DFT results

* S in C2/c, at 4 GPa: r2SCAN+D3(BJ) m$_{e}$* 0.77 mₑ
* ZnAu$_{2}$SiS$_{3}$Te in Cm, monoclinic, on the lattice of Au2CdSiS3Te: PBEsol (remark: doubtful: the gap is so narrow that the bands may be inverted) m$_{e}$* 0.33 mₑ
* rubidium magnesium chromium chloride RbMgCrCl$_{6}$ in P312, trigonal: PBEsol (remark: doubtful: two programs disagree under PBEsol) m$_{e}$* 6.82 mₑ
* CdZn4S2Se3 in R3m, +2.4% biaxial strain in the (0001) plane, other dimensions held: PBEsol m$_{e}$* 0.10 mₑ
* As$_{2}$S$_{2}$Se in R$\bar{3}$m, rhombohedral, on the lattice of Sc2S2Se: HSEsol m$_{e}$* 0.17 mₑ
* Ag3AsO3 in R3c: LDA m$_{e}$* 1.03 mₑ
* B$_{4}$SbAsP$_{2}$ in Pm, monoclinic, +3% shear strain between [010] and [001]: GLLB-SC m$_{e}$* 0.31 mₑ
* cadmium mercury zinc telluride CdHgZn$_{4}$Te$_{6}$ in P3m1, trigonal: HSE06 m$_{e}$* 0.10 mₑ